Simulation summary

Sr2LaFe3O9 (P-3m1), -0.5% biaxial strain in the (0001) plane | SevenNet-l3i5 (machine-learned potential) | strain energy per atom: 0.391 meV/atom | direction-averaged in-plane stress σip (positive for tension): -1.076 GPa